{"compound": "a-HfO2 on a-InGaZn4O7", "system": "N on O's site with added H (charge +6; 4.0 Å into the amorphous InGaZn4O7 from the interface; nearest its centre are Zn at 1.7 Å, O at 1.8 Å and H at 2.1 Å) in a stack", "method": "PBEsol on HSE06 geometries", "remark": "atoms' shifts narrowly missed their lab check; one small model of the interface; includes a wider rearrangement of the stack; an unsure alignment; atoms move off their sites", "defect-induced initial-state Zn 2p CLS of a single atom at 1.7 Å from the centre of the defect [eV]": 0.49, "defect-induced initial-state O 1s CLS of a single atom at 1.8 Å from the centre of the defect [eV]": 0.47, "defect-induced O 1s BE shift without final-state effects (one atom 2.2 Å from the defect center, lower signed value of the 2 site types there) [eV]": 0.88, "defect-induced chemical shift of the oxygen 1s binding energy (initial state, one atom, higher-valued of 2 environments at 2.2 Å from the defect centre) [eV]": 2.93, "defect-induced initial-state In 3d CLS of a single atom at 2.4 Å from the centre of the defect [eV]": 0.72, "defect-induced initial-state O 1s CLS of a single atom at 2.8 Å from the centre of the defect [eV]": 0.28}